First-principles data

1. Hf0.5Zr0.5O2 (polar orthorhombic, No. 29) doped with Y on 3.12% of cation sites and F on 1.56% of anion sites, zero pressure, single Zr16Hf15YO63F SQS realization, uniform (no nucleation or domain walls) switching via Pbcm with through-plane O displacement past the cations: r²SCAN+rVV10 (remark: this method missed its lab check; real films switch at far lower fields) intrinsic coercive field from the path's steepest slope (forward) 15.3 MV/cm, intrinsic coercive field from the path's steepest slope (backward) 15.2 MV/cm
2. polar orthorhombic (Pca21) Hf0.5Zr0.5O2 with Sr on 6.25% of the cation sites and Nb on 12.5% of the cation sites, stress-free, one quasi-random Hf13Zr13Nb4Sr2O64 cell, uniform polarization reversal with oxygen crossing the cation planes, through Pbcm: DFT (PBEsol) (remark: the same calculation in r2SCAN+rVV10 missed its lab check; real films switch at far lower fields) intrinsic coercive field from the path's steepest slope (forward) 14.1 MV/cm, intrinsic coercive field from the path's steepest slope (backward) 16.6 MV/cm
3. Pca2₁ Hf0.25Zr0.75O2 with 6.25% La on cation sites, compensated by vacancies on 1.56% of O sites, zero pressure, single Zr23Hf7La2O63 SQS realization, uniform (no nucleation or domain walls) switching via Pbcm with through-plane O displacement past the cations: DFT (r2SCAN) (remark: the same calculation in r2SCAN+rVV10 missed its lab check; real films switch at far lower fields) intrinsic coercive field from the path's steepest slope (forward) 16.3 MV/cm, intrinsic coercive field from the path's steepest slope (backward) 15.5 MV/cm
4. Pca2₁ HfO2 with 6.25% Ca on cation sites, compensated by vacancies on 3.12% of O sites, +2% biaxially strained (111) film, disorder represented by a single Hf30Ca2O62 SQS, concerted polarization flip via Pbcm as the oxygens pass between cations from one side of their plane to the other: DFT (PBEsol) (remark: the same calculation in r2SCAN+rVV10 missed its lab check; real films switch at far lower fields) intrinsic coercive field from the path's steepest slope (forward) 21.0 MV/cm, intrinsic coercive field from the path's steepest slope (backward) 19.4 MV/cm
5. wurtzite Al0.67Sc0.33N with Ca on 4.17% of the cation sites and Ti on 4.17% of the cation sites, stress-free, one quasi-random Al28Sc16Ti2Ca2N48 cell, uniform polarization reversal through the layered hexagonal structure: DFT (PBEsol) (remark: the same calculation in r2SCAN+rVV10 missed its lab check; probably an upper bound; real films switch at far lower fields) intrinsic coercive field from the path's steepest slope (forward) 7.0 MV/cm, intrinsic coercive field from the path's steepest slope (backward) 6.4 MV/cm
6. wurtzite AlN with Zn on 12.5% of the cation sites and Ge on 12.5% of the cation sites, stress-free, one quasi-random Al36Zn6Ge6N48 cell, uniform polarization reversal through the layered hexagonal structure: DFT (PBEsol) (remark: the same calculation in r2SCAN+rVV10 missed its lab check; real films switch at far lower fields) intrinsic coercive field from the path's steepest slope (forward) 32.2 MV/cm, intrinsic coercive field from the path's steepest slope (backward) 31.6 MV/cm
7. Ca-Hf co-doped wurtzite GaN with 16.7% Ca and 16.7% Hf on the cation sites, (0001) epitaxial film, biaxial strain of -2%, alloy modelled by one Ga32Ca8Hf8N48 SQS, spatially uniform P reversal passing through hexagonal BN-like layers: DFT (r2SCAN) (remark: the same calculation in r2SCAN+rVV10 missed its lab check; real films switch at far lower fields) intrinsic coercive field from the path's steepest slope (forward) 33.5 MV/cm, intrinsic coercive field from the path's steepest slope (backward) 38.5 MV/cm
8. Al,Sc-codoped polar orthorhombic (Pca2_1) Hf0.5Zr0.5O2 with Al on 3.12% and Sc on 3.12% of the cation sites and compensating vacancies on 1.56% of the O sites, no applied stress, one quasirandom Hf15Zr15AlScO63 supercell, single-domain homogeneous reversal by way of the T phase (P4_2/nmc): DFT (LDA) (remark: the same calculation in r2SCAN+rVV10 missed its lab check; real films switch at far lower fields) intrinsic coercive field from the path's steepest slope (forward) 9.6 MV/cm, intrinsic coercive field from the path's steepest slope (backward) 8.9 MV/cm
9. polar orthorhombic (Pca21) HfO2 with Sc on 6.25% of the cation sites and compensating vacancies on 1.56% of the O sites, (111) film at -1% biaxial strain, one quasi-random Hf30Sc2O63 cell, uniform polarization reversal through the tetragonal structure: DFT (LDA) (remark: the same calculation in r2SCAN+rVV10 missed its lab check; real films switch at far lower fields) intrinsic coercive field from the path's steepest slope (forward) 15.3 MV/cm, intrinsic coercive field from the path's steepest slope (backward) 13.7 MV/cm
10. Y-doped wurtzite AlN with Y on 16.7% of cation sites, confined to alternate (0001) planes, zero stress, Al40Y8N48 supercell, homogeneous polarization switching via the layered hexagonal phase: DFT (LDA) (remark: the same calculation in r2SCAN+rVV10 missed its lab check; real films switch at far lower fields) intrinsic coercive field from the path's steepest slope (forward) 26.1 MV/cm, intrinsic coercive field from the path's steepest slope (backward) 26.1 MV/cm
11. polar orthorhombic (Pca21) ZrO2 with Zn on 3.12% of the cation sites and compensating vacancies on 1.56% of the O sites, (111) film at 0% biaxial strain, one quasi-random Zr31ZnO63 cell, uniform polarization reversal with oxygen crossing the cation planes, through Pbcm: DFT (LDA) (remark: the same calculation in r2SCAN+rVV10 missed its lab check; real films switch at far lower fields) intrinsic coercive field from the path's steepest slope (forward) 14.9 MV/cm, intrinsic coercive field from the path's steepest slope (backward) 14.1 MV/cm
12. polar orthorhombic (Pca21) Hf0.25Zr0.75O2 with Ba on 3.12% of the cation sites and compensating vacancies on 1.56% of the O sites, stress-free, one quasi-random Zr24Hf7BaO63 cell, uniform polarization reversal with oxygen crossing the cation planes, through Pbcm: DFT (r2SCAN) (remark: the same calculation in r2SCAN+rVV10 missed its lab check; real films switch at far lower fields) intrinsic coercive field from the path's steepest slope (forward) 15.6 MV/cm, intrinsic coercive field from the path's steepest slope (backward) 16.3 MV/cm